At the DFT-HSE06 level, a pair made of a substitutional Nb impurity at the Hf site and a substitutional La impurity at the Hf site (Nb(Hf)–La(Hf)) in baddeleyite-type hafnium dioxide (charge +1, spin 1/2, about C1 symmetry, nucleus: Hf with 7 O at 2.03 to 2.28 Å, 2.21 Å from the atom with the most spin) (remark: the isotropic part lacks core polarization) shows a Hf-177 isotropic HFCC of 2.20 MHz and a dipolar ¹⁷⁷Hf hyperfine coupling constant T (A∥ = a_iso + 2T) of 2.81 MHz.